Calculated properties

1. ordered Sc₀.₃₇₅In₀.₃₇₅Ga₀.₂₅N (space group Cm), neutral In-on-Ga antisite defect (6-fold site), 48-atom cell, from the pure elements: PET-OMAD-S (machine-learned potential) energy of formation 0.55 eV